Calculated properties

Calculations on CsBiSiS4 (space group P21/c) with r²SCAN+SOC yield a valence-band spin splitting of 0.00 meV, a valence-band linear Rashba/Dresselhaus spin-splitting coefficient of 0.00 eV Å, a conduction-band spin splitting Δc of 0.00 meV and a spin-splitting parameter α of the conduction band of 0.00 eV Å.
Calculations on triclinic C18H14O (space group P-1, no. 2) with r²SCAN+SOC yield a valence-band spin splitting of 0.00 meV, a valence-band linear Rashba/Dresselhaus spin-splitting coefficient of 0.00 eV Å, a conduction-band spin splitting Δc of 0.00 meV and a spin-splitting parameter α of the conduction band of 0.00 eV Å.
Calculations on triclinic Au2BaGeS3Se (space group P1, no. 1) with r²SCAN+SOC yield a valence-band spin splitting of 27 meV, a valence-band linear Rashba/Dresselhaus spin-splitting coefficient of 0.27 eV Å, a conduction-band spin splitting Δc of 6 meV and a spin-splitting parameter α of the conduction band of 0.26 eV Å.
With r²SCAN+SOC, we obtain for rhombohedral O2Si (space group R-3, no. 148) a valence-band spin splitting of 0.00 meV, a valence-band linear Rashba/Dresselhaus spin-splitting coefficient of 0.00 eV Å, a conduction-band spin splitting Δc of 0.00 meV and a spin-splitting parameter α of the conduction band of 0.00 eV Å.
Calculations on monoclinic aluminum vanadium oxide (AlVO4) (space group C2/m, no. 12) with r²SCAN+SOC yield a valence-band spin splitting of 0.00 meV, a valence-band linear Rashba/Dresselhaus spin-splitting coefficient of 0.00 eV Å, a conduction-band spin splitting Δc of 0.00 meV and a spin-splitting parameter α of the conduction band of 0.00 eV Å.
With r²SCAN+SOC, we obtain for monoclinic rubidium uranium oxide (Rb2U2O7) (space group P21/c, no. 14) a valence-band spin splitting of 0.00 meV, a valence-band linear Rashba/Dresselhaus spin-splitting coefficient of 0.00 eV Å, a conduction-band spin splitting Δc of 0.00 meV and a spin-splitting parameter α of the conduction band of 0.00 eV Å.
With r²SCAN+SOC, we obtain for γ-glycine (C2H5O2N) a valence-band spin splitting of 2 meV and a conduction-band spin splitting Δc of 0.00 meV.
Calculations on BiGaTeO6 (space group P-31c) with r²SCAN+SOC yield a valence-band spin splitting of 0.00 meV, a valence-band linear Rashba/Dresselhaus spin-splitting coefficient of 0.00 eV Å, a conduction-band spin splitting Δc of 0.00 meV and a spin-splitting parameter α of the conduction band of 0.00 eV Å.
With r²SCAN+SOC, we obtain for orthorhombic lead chromium oxide (PbCrO4) (space group Pnma, no. 62) a valence-band spin splitting of 0.00 meV, a valence-band linear Rashba/Dresselhaus spin-splitting coefficient of 0.00 eV Å, a conduction-band spin splitting Δc of 0.00 meV and a spin-splitting parameter α of the conduction band of 0.00 eV Å.
Calculations on monoclinic C12H16CdN2O8 (space group C2/m, no. 12) with r²SCAN+SOC yield a valence-band spin splitting of 0.00 meV, a valence-band linear Rashba/Dresselhaus spin-splitting coefficient of 0.00 eV Å, a conduction-band spin splitting Δc of 0.00 meV and a spin-splitting parameter α of the conduction band of 0.00 eV Å.
Calculations on monoclinic Cs2Pb2Se2Te (space group C2/m, no. 12) with r²SCAN+SOC yield a valence-band spin splitting of 0.00 meV, a valence-band linear Rashba/Dresselhaus spin-splitting coefficient of 0.00 eV Å, a conduction-band spin splitting Δc of 0.00 meV and a spin-splitting parameter α of the conduction band of 0.00 eV Å.
With r²SCAN+SOC, we obtain for tetragonal HfIr2Li2Sn2Ti (space group P-4m2, no. 115) a valence-band spin splitting of 12 meV, a valence-band linear Rashba/Dresselhaus spin-splitting coefficient of 0.20 eV Å and a conduction-band spin splitting Δc of 0.00 meV.
With r²SCAN+SOC, we obtain for monoclinic C16H36Ag2N4O5 (space group C2, no. 5) a valence-band spin splitting of 3 meV and a conduction-band spin splitting Δc of 0.00 meV.
With r²SCAN+SOC, we obtain for α-Hg2MoO4 a valence-band spin splitting of 0.00 meV, a valence-band linear Rashba/Dresselhaus spin-splitting coefficient of 0.00 eV Å, a conduction-band spin splitting Δc of 0.00 meV and a spin-splitting parameter α of the conduction band of 0.00 eV Å.
With r²SCAN+SOC, we obtain for rhombohedral Br2GeLa2 (space group R-3m, no. 166) a valence-band spin splitting of 0.00 meV, a valence-band linear Rashba/Dresselhaus spin-splitting coefficient of 0.00 eV Å, a conduction-band spin splitting Δc of 0.00 meV and a spin-splitting parameter α of the conduction band of 0.00 eV Å.
With r²SCAN+SOC, we obtain for cubic struvite analogue CsMgAsO4·6H2O a valence-band spin splitting of 0.00 meV and a conduction-band spin splitting Δc of 0.00 meV.